DFT results

Q: What does LAK give for potassium tetrabromoplatinate(II) in P4/mmm, No. 123 (+2% biaxial strain parallel to (001))?
A: The strain-induced change in total energy is 2.560 meV/atom and the mean in-plane stress σ_∥ (positive = tensile) is 0.644 GPa.